- non-crystalline In-Ga oxide of metal composition In:Ga = 2:1, In atom (bonded to 6 O; 3.64 Å from the defect) at an O vacancy with one H 2.6 Å away (charge -1; as H on metal; the missing O was bonded to 3 In and 1 Ga; the metals nearest to the vacant site are In at 1.7 Å, Ga at 2.2 Å, In at 2.2 Å, Ga at 2.5 Å and Ga at 3.5 Å): LAK on r²SCAN geometries (remark: such values missed their lab check, which had only other elements; a learned potential made the glass; metals trap two of the electrons, and in HSE06 such forms are almost never as stable as charge +1) quadrupole coupling C_Q of ¹¹⁵In -79 MHz
- non-crystalline In-Ga oxide of metal composition In:Ga = 3:1, In atom (bonded to 6 O; 3.38 Å from the defect) at an O vacancy with one H 3.2 Å away (charge -1; as H on metal; the missing O was bonded to 4 In; the metals nearest to the vacant site are In at 1.8 Å, In at 1.8 Å, In at 2.4 Å, In at 3.8 Å and In at 3.8 Å): HSE06 on r²SCAN geometries (remark: such values missed their lab check, which had only other elements; a learned potential made the glass; metals trap two of the electrons, and in HSE06 such forms are almost never as stable as charge +1) quadrupole coupling C_Q of ¹¹⁵In -268 MHz
- non-crystalline In-Zn oxide of metal composition In:Zn = 2:1, In atom (neighbours O at 2.18, 2.19, 2.20, 2.20 and 2.23 Å; H at 1.92 Å; nearest metal In at 3.03 Å; 1.92 Å from the defect) at an O vacancy holding one H (charge -1; as H on metal; the missing O was bonded to 3 In; nearest metals In at 1.7 Å, In at 1.9 Å, In at 2.2 Å, In at 3.3 Å and In at 3.7 Å): LAK on r²SCAN geometries (remark: such values missed their lab check, which had only other elements; a learned potential made the glass; it may ionize in a larger cell; metals trap two of the electrons, and in HSE06 such forms are almost never as stable as charge +1) quadrupole coupling C_Q of ¹¹⁵In 95 MHz, field-gradient asymmetry η 0.64
- a-InGaZnO (In:Ga:Zn = 3:2:1), In atom (bonded to 6 O; 3.78 Å from the defect) at an O vacancy with one H 2.3 Å away (charge -1; as H on metal; the missing O was bonded to 2 In and 2 Ga; the metals nearest to the vacant site are In at 1.8 Å, Ga at 2.2 Å, In at 2.4 Å, Ga at 2.4 Å and In at 2.8 Å): HSE06 on r²SCAN geometries (remark: such values missed their lab check, which had only other elements; a learned potential made the glass; metals trap two of the electrons, and in HSE06 such forms are almost never as stable as charge +1) quadrupole coupling C_Q of ¹¹⁵In 276 MHz
- non-crystalline In-Zn oxide of metal composition In:Zn = 5:1, In atom (bonded to 5 O and 1 H; to 6 O without the defect; 2.29 Å from the defect) at an O vacancy holding one H (charge +1; as H on metal; the missing O was bonded to 4 In; nearest metals In at 2.0 Å, In at 2.4 Å, In at 2.5 Å, In at 2.7 Å and Zn at 3.1 Å): HSE06 on r²SCAN geometries (remark: such values missed their lab check, which had only other elements; a learned potential made the glass) quadrupole coupling C_Q of ¹¹⁵In 238 MHz
- amorphous In-Ga-Zn oxide (In:Ga:Zn = 4:1:1), In atom (with a share of the trapped electrons; neighbours O at 2.12, 2.32, 2.41, 2.41, 2.53 and 2.64 Å; nearest metal In at 2.87 Å; 2.83 Å from the defect) at interstitial H (charge -1; as a hydroxyl; nearest metals In at 2.5 Å, In at 2.5 Å, Zn at 2.5 Å, In at 2.8 Å and In at 3.0 Å): LAK on r²SCAN geometries (remark: such values missed their lab check, which had only other elements; a learned potential made the glass; metals trap two of the electrons, and in HSE06 such forms are almost never as stable as charge +1; includes a lasting rearrangement of the glass) quadrupole coupling C_Q of ¹¹⁵In -370 MHz, field-gradient asymmetry η 0.22
- amorphous In-Zn oxide (In:Zn = 1:1), In atom (bonded to 6 O; 3.25 Å from the defect) at an O vacancy holding two H (charge 0; as two H on metals; the missing O was bonded to 3 In; nearest metals In at 1.9 Å, In at 2.3 Å, In at 2.4 Å, Zn at 3.2 Å and Zn at 3.3 Å): r²SCAN (remark: such values missed their lab check, which had only other elements; a learned potential made the glass; includes a lasting rearrangement of the glass) quadrupole coupling C_Q of ¹¹⁵In 170 MHz, field-gradient asymmetry η 0.77
- amorphous In-Ga-Zn oxide (In:Ga:Zn = 10:1:1), In atom (bonded to 4 O; to 5 O without the defect; 2.55 Å from the defect) at an O vacancy (charge +2; the missing O was bonded to 4 In; nearest metals In at 2.1 Å, In at 2.2 Å, In at 2.5 Å, In at 2.6 Å and Zn at 3.4 Å): HSE06 on r²SCAN geometries (remark: such values missed their lab check, which had only other elements; a learned potential made the glass) quadrupole coupling C_Q of ¹¹⁵In 145 MHz
- amorphous In2O3, In atom (bonded to 5 O; 4.00 Å from the defect) at interstitial H (charge -1; as a hydroxyl; nearest metals In at 2.6 Å, In at 2.7 Å, In at 2.7 Å, In at 2.7 Å and In at 2.9 Å): HSE06 on r²SCAN geometries (remark: such values missed their lab check, which had only other elements; a learned potential made the glass; it may ionize in a larger cell; metals trap two of the electrons, and in HSE06 such forms are almost never as stable as charge +1) quadrupole coupling C_Q of ¹¹⁵In -123 MHz
- a-InGaZnO (In:Ga:Zn = 5:1:6), In atom (bonded to 5 O; to 6 O without the defect; 2.66 Å from the defect) at an O vacancy with one H 2.1 Å away (charge -1; as H on metal; the missing O was bonded to 2 In and 2 Zn; the metals nearest to the vacant site are In at 1.4 Å, Zn at 2.2 Å, Zn at 2.6 Å, Zn at 2.7 Å and In at 2.7 Å): LAK on r²SCAN geometries (remark: such values missed their lab check, which had only other elements; a learned potential made the glass; the structure isn't a minimum in HSE06; it may ionize in a larger cell; metals trap two of the electrons, and in HSE06 such forms are almost never as stable as charge +1; the sign means little, as η is near 1) quadrupole coupling C_Q of ¹¹⁵In -210 MHz
- amorphous In-Ga-Zn oxide (In:Ga:Zn = 3:1:1), In atom (bonded to 5 O; 3.69 Å from the defect) at an O vacancy (charge 0; the missing O was bonded to 2 In and 2 Zn; nearest metals Zn at 1.4 Å, Zn at 1.5 Å, In at 2.4 Å, In at 2.6 Å and Zn at 3.6 Å): r²SCAN (remark: such values missed their lab check, which had only other elements; a learned potential made the glass) quadrupole coupling C_Q of ¹¹⁵In -215 MHz, field-gradient asymmetry η 0.23
- amorphous In-Ga-Zn oxide (In:Ga:Zn = 1:2:1), In atom (bonded to 6 O; 3.60 Å from the defect) at interstitial H (charge -1; as H on metal; nearest metals In at 1.7 Å, Ga at 2.5 Å, Ga at 3.1 Å, Ga at 3.1 Å and In at 3.2 Å): LAK on r²SCAN geometries (remark: such values missed their lab check, which had only other elements; a learned potential made the glass; usually not the lowest form at this charge) quadrupole coupling C_Q of ¹¹⁵In 241 MHz
- a-InGaZnO (In:Ga:Zn = 5:1:3), In atom (with a share of the trapped electrons; neighbours O at 2.16, 2.17 and 2.57 Å; H at 1.74 Å; nearest metal In at 2.76 Å; 1.53 Å from the defect) at an O vacancy with one H 2.4 Å away (charge -1; as H on metal; the missing O was bonded to 2 In, 1 Ga and 1 Zn; the metals nearest to the vacant site are In at 1.5 Å, In at 1.8 Å, Zn at 2.6 Å, Ga at 2.9 Å and Zn at 3.7 Å): r²SCAN (remark: such values missed their lab check, which had only other elements; a learned potential made the glass; it may ionize in a larger cell; metals trap two of the electrons, and in HSE06 such forms are almost never as stable as charge +1) quadrupole coupling C_Q of ¹¹⁵In -384 MHz, field-gradient asymmetry η 0.60
- non-crystalline In-Ga oxide of metal composition In:Ga = 1:2, In atom (bonded to 6 O; 3.95 Å from the defect) at interstitial H (charge +1; as a hydroxyl; nearest metals Ga at 2.4 Å, Ga at 2.5 Å, In at 3.0 Å, Ga at 3.2 Å and Ga at 3.3 Å): LAK on r²SCAN geometries (remark: such values missed their lab check, which had only other elements; a learned potential made the glass; includes a lasting rearrangement of the glass) quadrupole coupling C_Q of ¹¹⁵In 135 MHz
- InGaZnO4 quenched into the amorphous state at 3 K ps⁻¹, In atom (bonded to 6 O at 2.07 to 2.30 Å), no defects, quench #6: LAK on r²SCAN geometries (remark: such values missed their lab check, which had only other elements; a learned potential made the glass) quadrupole coupling C_Q of ¹¹⁵In 234 MHz
- non-crystalline In-Ga oxide of metal composition In:Ga = 1:1, In atom (bonded to 6 O; 3.70 Å from the defect) at an O vacancy with one H 2.6 Å away (charge -1; as H on metal; the missing O was bonded to 2 In and 1 Ga; the metals nearest to the vacant site are Ga at 1.6 Å, In at 1.9 Å, In at 2.0 Å, Ga at 3.6 Å and In at 3.7 Å): LAK on r²SCAN geometries (remark: such values missed their lab check, which had only other elements; a learned potential made the glass; metals trap two of the electrons, and in HSE06 such forms are almost never as stable as charge +1; the sign means little, as η is near 1) quadrupole coupling C_Q of ¹¹⁵In -154 MHz